r²SCAN predicts that P substituting for Si at the TiSi(010)/Si(110) interface (1.59·10¹⁴ at./cm²) (remark: an idealized interface; this method failed its lab check) has an n-SBH shift relative to the undoped interface of -0.02 eV.
HSE gives Al substituting for Si at the Ti$_5$Si$_3$(0001)/Si(111) interface (1.95·10¹⁴ at./cm²) (remark: another sort of site lies lower; an idealized interface; the same calculation in r2SCAN failed its lab check) an n-SBH shift relative to the undoped interface of 0.09 eV.
r²SCAN gives Si(001)/NiSi(001) heterointerface with Te atoms occupying Si sites (0.56·10¹⁴ at./cm²) (remark: a nearly equal site gives another shift; an idealized interface; this method failed its lab check) an n-SBH shift relative to the undoped interface of -0.07 eV.
r²SCAN gives Se substituting for Si at the NiSi(100)/Si(111) interface (1.3·10¹⁴ at./cm²) (remark: an idealized interface; this method failed its lab check) an n-SBH shift relative to the undoped interface of 0.00 eV.